First-principles data

[N12] ordered Hf0.5Zr0.25Ti0.25Te2 in C2/m, monoclinic, sheet, 1 layer (remark: doubtful: it includes the strain energy of another functional's geometry): formation enthalpy = -0.76 eV per atom
[PBEsol] HfSc5Au8 in Cmmm, orthorhombic: formation enthalpy = -0.69 eV per atom
[PBEsol] silver bismuth tungstate in C2/m, monoclinic, neutral Ag interstitial (Ag_i), 24-atom cell, from the pure elements: defect formation enthalpy ΔHf = 2.49 eV
[r2SCAN] InAlSe3, sheet (remark: doubtful): ionization potential (IP) = 6.55 eV
[PBEsol] iridium monoboride, (11-20) film, about 14 Å thick: work function φ = 5.44 eV
[HSE06] PdAg2(0 0 1) in Pnma, orthorhombic, 9.1 Å film: work function φ = 4.39 eV
[MACE-MPA-0 (machine-learned potential)] orthorhombic platinum monosilicide in Pnma, orthorhombic, Pd replacing Si (Pd_Si), 1 in 16: substitution energy = 0.57 eV
[HSE06] SbP5(0 0 1) in P21/m, monoclinic, 5.4 Å film: ionization potential (IP) = 5.39 eV